[DD-PBE0 on HSE06 geometries] rutile TiO2 in P42/mnm, Ru on Ti's site, charge +1, spin 3/2, about D2h symmetry, nucleus: Ti with 6 O at 1.93 to 2.02 Å, 3.59 Å from the atom with the most spin, mean of 4 alike (remark: not checked against measurements): CQ(⁴⁷Ti) = -19.9 MHz
[DD-PBE0 on HSE06 geometries] zircon-type hafnium silicate, Si-on-Hf antisite defect neighboring substitutional Ti on the Hf site (Si_Hf–Ti_Hf), charge -1, spin 1/2, about Cs symmetry, nucleus: Ti with 7 O at 1.97 to 2.21 Å, part of the defect and with the most spin (remark: not checked against measurements): CQ(⁴⁷Ti) = 45.7 MHz
[r2SCAN on HSE06 geometries] tetragonal strontium titanate, substitutional Re on the Ti site (Re_Ti), charge 0, spin 3/2, about C4h symmetry, nucleus: Ti with 6 O at 1.93 to 1.96 Å, 3.92 Å from the atom with the most spin, mean of 6 alike (remark: not checked against measurements; some of the distortion may be the host's own): CQ(⁴⁷Ti) = -4.03 MHz
[HSE06] ordered Hf0.5Zr0.5O2 in No. 7, substitutional Ti on the Hf site neighboring a H interstitial defect (Ti_Hf–H_i), polar orthorhombic phase, Hf and Zr in alternate (001) planes, charge 0, spin 1/2, about C1 symmetry, nucleus: Ti with 7 O at 2.08 to 2.36 Å and 1 H at 2.30 Å, part of the defect and with the most spin (remark: not checked against measurements): CQ(⁴⁷Ti) = 56.8 MHz, quadrupole asymmetry parameter = 0.44